Computed values

According to r²SCAN+rVV10, a free-standing (011) film of 8 cation layers cut from polar orthorhombic (Pca21) ZrO2 (polar axis c, with 2 × (OH⁻ added on the positive face and H⁺ added on the negative face) per 38 Å² cell) (remark: not checked against measurements) has a spacing between cation layers 1 and 2 (counted from the polarization's positive face) of 1.530 Å, a spacing between cation layers 2 and 3 (counted from the polarization's positive face) of 1.845 Å, a spacing between cation layers 3 and 4 (counted from the polarization's positive face) of 1.708 Å, a spacing between cation layers 4 and 5 (counted from the polarization's positive face) of 1.731 Å, a spacing between cation layers 5 and 6 (counted from the polarization's positive face) of 1.727 Å and a spacing between cation layers 6 and 7 (counted from the polarization's positive face) of 1.810 Å.
At the r²SCAN+rVV10 level, a freestanding HfO₂ membrane with (111) faces and 4 cation layers, derived from the polar oIII polymorph (Pca2_1) (polar axis c, 1×2 cell, with 1 × (O²⁻ added on the positive face and O²⁻ taken off on the negative face) per 90 Å² cell) (remark: not checked against measurements) shows a spacing between cation layers 1 and 2 (counted from the polarization's positive face) of 2.920 Å, a spacing between cation layers 2 and 3 (counted from the polarization's positive face) of 2.936 Å and a spacing between cation layers 3 and 4 (counted from the polarization's positive face) of 2.936 Å.
At the r²SCAN+rVV10 level, the 6-cation-layer free-standing (001) slab of C2/m θ-Al₂O₃ (indexed on a 11.8 × 2.9 × 5.6 Å cell, 2×1 cell, with 1 H2O taken up on each face per 34 Å² cell) (remark: not checked against measurements) shows a spacing between cation layers 1 and 2 (counted from the surface, mean of both faces) of 2.617 Å, a spacing between cation layers 2 and 3 (counted from the surface, mean of both faces) of 2.840 Å and a spacing between cation layers 3 and 4 (counted from the surface, mean of both faces) of 2.606 Å.
At the r²SCAN+rVV10 level, a free-standing (10-10) film of 3 cation layers cut from wurtzite (P63mc) ZnO (bare) (remark: not checked against measurements) shows a spacing between cation layers 1 and 2 (counted from the surface, mean of both faces) of 2.686 Å.